First-principles data

amorphous Ga-Zn oxide (Ga:Zn = 1:2), Zn atom (bonded to 3 O; to 4 O without the defect; 2.55 Å from the defect) at an O vacancy holding one H (charge +1; as H on metal; the missing O was bonded to 1 Ga and 3 Zn; nearest metals Ga at 1.9 Å, Zn at 2.0 Å, Zn at 2.5 Å, Zn at 2.6 Å and Zn at 3.5 Å) / r²SCAN (remark: such values missed their lab check; a learned potential made the glass) / C_Q (e²qQ/h) of ⁶⁷Zn 50.1 MHz / quadrupole asymmetry parameter η 0.74
amorphous ternary oxide containing indium and zinc in a mole ratio of 1 to 3, Zn atom (bonded to 4 O at 1.95 to 2.01 Å) (the higher in coupling of 2 such), pristine structure from quench run 5 / HSE06 on r2SCAN geometries (remark: such values missed their lab check; a learned potential made the glass) / C_Q (e²qQ/h) of ⁶⁷Zn 18.0 MHz
amorphous ternary oxide containing indium and zinc in a mole ratio of 1 to 2, Zn atom (bonded to 4 O; to 5 O without the defect; 2.94 Å from the defect) at an O vacancy (charge +2; the missing O was bonded to 2 In and 2 Zn; nearest metals In at 2.4 Å, Zn at 2.5 Å, Zn at 2.7 Å, In at 2.8 Å and Zn at 2.9 Å) / LAK on r2SCAN geometries (remark: such values missed their lab check; a learned potential made the glass; includes a lasting rearrangement of the glass) / C_Q (e²qQ/h) of ⁶⁷Zn 20.3 MHz
amorphous ternary oxide containing indium and zinc in a mole ratio of 1 to 5, Zn atom (with a share of the trapped electrons; neighbours O at 1.95, 2.04 and 2.06 Å; nearest metal Zn at 2.46 Å; 1.81 Å from the defect) at an O vacancy (charge 0; the missing O was bonded to 4 Zn; nearest metals Zn at 1.7 Å, Zn at 1.7 Å, Zn at 1.8 Å, Zn at 2.4 Å and Zn at 3.2 Å) / LAK on r2SCAN geometries (remark: such values missed their lab check; a learned potential made the glass) / C_Q (e²qQ/h) of ⁶⁷Zn 17.2 MHz / quadrupole asymmetry parameter η 0.77
amorphous Ga-Zn oxide (Ga:Zn = 1:5), Zn atom (bonded to 4 O; 3.40 Å from the defect) at interstitial H (charge -1; as H on metal; nearest metals Zn at 1.6 Å, Zn at 1.8 Å, Zn at 3.0 Å, Zn at 3.0 Å and Zn at 3.2 Å) / LAK on r2SCAN geometries (remark: such values missed their lab check; a learned potential made the glass; usually not the lowest form at this charge; the sign means little, as η is near 1) / C_Q (e²qQ/h) of ⁶⁷Zn -24.9 MHz
non-crystalline In–Ga–Zn oxide with [In]:[Ga]:[Zn] = 1:3:6, Zn atom (bonded to 4 O at 1.96 to 2.04 Å), pristine structure from quench run 6 / HSE06 on r2SCAN geometries (remark: such values missed their lab check; a learned potential made the glass) / C_Q (e²qQ/h) of ⁶⁷Zn 20.3 MHz
amorphous Ga-Zn oxide (Ga:Zn = 1:1), Zn atom (bonded to 4 O at 1.91 to 1.98 Å), defect-free, quenched sample 8 / HSE06 on r2SCAN geometries (remark: such values missed their lab check; a learned potential made the glass) / C_Q (e²qQ/h) of ⁶⁷Zn 12.1 MHz
amorphous ternary oxide containing gallium and zinc in a mole ratio of 2 to 1, Zn atom (bonded to 4 O; 2.52 Å from the defect) at interstitial H (charge -1; as a hydroxyl; nearest metals Ga at 2.5 Å, Zn at 2.5 Å, Ga at 2.5 Å, Ga at 2.7 Å and Ga at 2.8 Å) / HSE06 on r2SCAN geometries (remark: such values missed their lab check; a learned potential made the glass; metals trap two of the electrons) / C_Q (e²qQ/h) of ⁶⁷Zn -13.8 MHz